DFT results

1. ordered Mg0.375Cd0.125Zn0.5O (space group Pm): PBE minimum optical phonon frequency ω_min at the Γ point (imaginary modes negative) 63.90 cm-1
2. Hf2ZrS6 (space group R-3): vdW-DF-cx minimum optical phonon frequency ω_min at the Γ point (imaginary modes negative) 55.13 cm-1
3. tiemannite (HgSe), +4.5% biaxial strain parallel to (001), zero out-of-plane strain: r2SCAN minimum optical phonon frequency ω_min at the Γ point (imaginary modes negative) 85.49 cm-1
4. ZrGe2WO8 (space group Cmm2): MACE-MPA-0 (machine-learned potential) minimum optical phonon frequency ω_min at the Γ point (imaginary modes negative) 87.91 cm-1
5. Cd2ZnTe3 (space group I-4m2), uniaxial strain ∥ [001]: -3%: LDA minimum optical phonon frequency ω_min at the Γ point (imaginary modes negative) 31.00 cm-1
6. Pb2GeGa5 (space group P3m1): PET-MAD-S 1.6 (machine-learned potential) minimum optical phonon frequency ω_min at the Γ point (imaginary modes negative) 24.41 cm-1
7. Cs2FBr (space group P4/mmm): PET-MAD-S 1.6 (machine-learned potential) minimum optical phonon frequency ω_min at the Γ point (imaginary modes negative) -72.05 cm-1
8. L12 LaPd3, -2% equibiaxial strain in (001): PBE minimum optical phonon frequency ω_min at the Γ point (imaginary modes negative) 87.99 cm-1
9. β-quartz SiO2: PET-MAD-S 1.6 (machine-learned potential) minimum optical phonon frequency ω_min at the Γ point (imaginary modes negative) -78.48 cm-1
10. MgZnSe2 (space group P3m1), +0.8% biaxial strain in the (0001) plane: vdW-DF-cx minimum optical phonon frequency ω_min at the Γ point (imaginary modes negative) 52.39 cm-1
11. Zr2SnHfO8 (space group I-42m): PBE minimum optical phonon frequency ω_min at the Γ point (imaginary modes negative) 48.54 cm-1
12. GeBi2Se4 (space group R-3m): LDA minimum optical phonon frequency ω_min at the Γ point (imaginary modes negative) 32.55 cm-1